{"formula": "Cs₃KCd₂F₉", "sg": "P3̄m1, No. 164", "xc": "r2SCAN meta-GGA", "saturation magnetization [T]": 0.040, "spin polarization at the Fermi level [%]": -100}
{"formula": "NiCu", "sg": "P63/mmc", "xc": "r2SCAN meta-GGA", "imaginary part of the interband dielectric function at 3 eV": 11, "imaginary part of the interband dielectric function at 5 eV": 4.9}
{"formula": "Mg₁₄ZnBi", "sg": "Amm2, No. 38", "xc": "r2SCAN meta-GGA", "Mg–Zn nearest-neighbor distance [Å]": 3.07, "nearest-neighbour spacing d(Mg–Mg) [Å]": 3.11, "Mg–Bi nearest-neighbor distance [Å]": 3.14}
{"formula": "Cu₃MgScSe₄", "sg": "P4̄3m, No. 215", "xc": "r2SCAN meta-GGA", "heat of formation [eV/atom]": -0.9}
{"formula": "Tl₄Se₂S", "sg": "Cmcm, No. 63", "xc": "r²SCAN+rVV10", "real part of the relative permittivity at 633 nm": 8.6, "Im(ε) at 633 nm": 7.7}
{"formula": "CeSc(BO3)2", "sg": "R-3", "xc": "r²SCAN+U shifted to the HSE06 gap", "refractive index extrapolated to infinite wavelength": 1.75, "ε∞": 3.05, "real refractive index (589 nm)": 1.76, "optical birefringence (λ → ∞)": 0.054, "refractive-index anisotropy at 589 nm": 0.056, "reciprocal dispersive power": 67}
{"formula": "HfNi₅Sb", "sg": "P4/mmm, No. 123", "xc": "r2SCAN meta-GGA", "number of electrons in occupied 5d states per Hf atom": 3.2, "DOS-weighted average of E − EF over occupied Hf 5d states [eV]": -3.39, "number of electrons in occupied 3d states per Ni atom": 8.9, "DOS-weighted average of E − EF over occupied Ni 3d states [eV]": -2.22, "number of electrons in occupied 5s states per Sb atom": 1.7, "DOS-weighted average of E − EF over occupied Sb 5s states [eV]": -10.49}
{"formula": "Zr₂MoGe₂", "sg": "P4/mbm, No. 127", "xc": "r2SCAN meta-GGA", "modulus of rigidity (G) [GPa]": 90.4, "Young's modulus [GPa]": 229, "Poisson's ratio": 0.26, "theoretical density [g/cc]": 7.88, "bulk modulus of elasticity [GPa]": 161, "universal elastic anisotropy index": 0.65}